DFT results

At the HSE level, Cs$_3$Mg$_2$ZnAs$_3$ (C2/m, #12) shows a calculated E$_g$^dir of 1.52 eV and a calculated band gap with SOC of 1.37 eV.
According to r²SCAN, Ta$_8$Ni$_{23}$ (P$\bar{4}$m2, #115) (spin-unpolarized) has a volumetric mass density of 12.21 g/cc, a cohesive energy (E$_{coh}$) of 5.79 eV per atom and a N(E$_F$) of 0.365 per eV per atom.
At the optB86b-vdW level, the (110) surface of PbBi (Cmcm) shows a surface energy σ of 0.5 J m-2.
At the r²SCAN level, an isolated Cu impurity in W$_7$Re$_2$B$_4$C$_7$ (P3m1, #156) shows an enthalpy of solution of Cu of 2.77 eV, a dissolution energy of copper at saturation of 2.77 eV, a misfit volume of Cu of -0.7 Å³ and a solution enthalpy difference (at saturation minus from the element) of 0.00 eV.